Task: estimate the revPBE0 result for CdAg2GeTe2S2 [C2, monoclinic] (remark: doubtful: it includes the strain energy of another functional's geometry).
Answer: energy of mixing from Ag2CdGeTe4 and Ag2CdGeS4 in the I-4 structure 30.43 meV/atom